Calculated properties

DFT (r2SCAN) run on CaAg5In (Pnma), (1 1 2) facet finished: surface energy σ = 0.88 J m⁻²
DFT (r2SCAN) run on Hf2Ga2Al (Fdd2), (3 3 1) facet finished: surface energy σ = 1.86 J m⁻²
DFT (r2SCAN) run on BiScO4 (Cmmm), (100) surface finished: surface energy σ = 0.71 J m⁻²
DFT (r2SCAN) run on Mg7Pt2Au2 (Imm2), (0 0 1) facet finished: surface energy σ = 1.01 J m⁻²
r2SCAN+rVV10 run on Cd3SiO5 (P4/nmm), (2 0 1) facet finished: surface energy σ = 1.26 J m⁻²
DFT (r2SCAN) run on InCl3 (Cmcm), (0 2 1) facet (remark: perhaps lowered by a distortion) finished: surface energy σ = 0.20 J m⁻²
DFT (r2SCAN) run on Zr3Se (P42/n), (2 3 1) facet finished: surface energy σ = 1.51 J m⁻²
r2SCAN+rVV10 run on Zr3Pd4 (R-3), (4-3-11) surface finished: surface energy σ = 2.00 J m⁻²
DFT (r2SCAN) run on Sc11Ge10 (I4/mmm), (1 0 1) facet finished: surface energy σ = 1.23 J m⁻²
DFT (r2SCAN) run on Zr6Si2O15 (Cm), (1 0 1) facet (remark: may be polar) finished: surface energy σ = 1.37 J m⁻²
DFT (r2SCAN) run on Cu4MnTe4 (I-42m), (2 1 3) facet finished: surface energy σ = 0.36 J m⁻²
DFT (r2SCAN) run on NbCoRu (P63/mmc), (10-12) facet finished: surface energy σ = 2.65 J m⁻²
DFT (r2SCAN) run on Fe2Co4GaSi (R-3m), (01-18) facet finished: surface energy σ = 2.38 J m⁻²
DFT (r2SCAN) run on Ta2Cr2C3 (R-3m), (10-14) facet finished: surface energy σ = 2.15 J m⁻²
r2SCAN+rVV10 run on Zr24P8H (P2), (1 0 0) facet finished: surface energy σ = 2.14 J m⁻²
DFT (r2SCAN) run on Ag3In(PO4)2 (C2/m), (1 1 2) facet finished: surface energy σ = 0.62 J m⁻²
DFT (r2SCAN) run on Na2Sr6Ni (Fm-3m), (211) surface, no spin finished: surface energy σ = 0.36 J m⁻²
DFT (r2SCAN) run on palmierite-type Ba3Nb2O8, (11-23) facet finished: surface energy σ = 0.66 J m⁻²
DFT (r2SCAN) run on K2Bi8Se13 (C2/m), (2 0 -1) facet finished: surface energy σ = 0.27 J m⁻²
r2SCAN+U+rVV10 run on AgCuF3 (P21/c), (2 1 -1) facet finished: surface energy σ = 0.62 J m⁻²
DFT (r2SCAN) run on TaMnPt6 (P4/mmm), (1 1 3) facet finished: surface energy σ = 2.13 J m⁻²
r2SCAN+U+rVV10 run on BaGd2NiO5 (Immm), (0 1 1) facet finished: surface energy σ = 1.28 J m⁻²
r2SCAN+rVV10 run on GeSb2Se4 (R-3m), (0001) facet finished: surface energy σ = 0.16 J m⁻²
r2SCAN+D4 run on Sb3TeS2 (P-3m1), (0001) surface finished: surface energy σ = 0.14 J m⁻²
DFT (r2SCAN) run on Gd3Zn11 (Immm), (1 2 3) facet finished: surface energy σ = 1.20 J m⁻²
DFT (r2SCAN) run on Ti2Si3 (Fmmm), (0 1 2) facet finished: surface energy σ = 1.58 J m⁻²
DFT (PBEsol) run on V6GeSi (Pm-3), (221) surface finished: surface energy σ = 2.72 J m⁻²
DFT (PBEsol) run on Rh2BiSb (P-6m2), (11-20) surface finished: surface energy σ = 1.19 J m⁻²
DFT (r2SCAN) run on CaLaMgTaO6 (Pc), (1 1 0) facet finished: surface energy σ = 1.45 J m⁻²
DFT (r2SCAN) run on Sc6SeS5 (C2/m), (1 0 -1) facet finished: surface energy σ = 0.61 J m⁻²
DFT (r2SCAN) run on ScAg2Cd (Fm-3m), (3 3 1) facet finished: surface energy σ = 1.25 J m⁻²
DFT (r2SCAN) run on LaBO3 (Pnma), (1 0 1) facet finished: surface energy σ = 0.82 J m⁻²